First-principles data

[rev-vdW-DF2] multilayer MoSe₂ with 4 layers in AbA–BcB–CbC–BaB registry, bottom-up stacking notation, uppercase anions (remark: not checked against measurements; sensitive to the choice of valence shells): areal binding energy per interlayer interface = 22.73 meV Å⁻²
[optB86b-vdW] 3-layer stack of MoSi2N4 in AbBcBbA BcCaCcB CaAbAaC stacking, bottom-up stacking notation, uppercase anions (remark: not checked against measurements; this method probably binds layers somewhat too strongly): areal binding energy per interlayer interface = 26.86 meV Å⁻²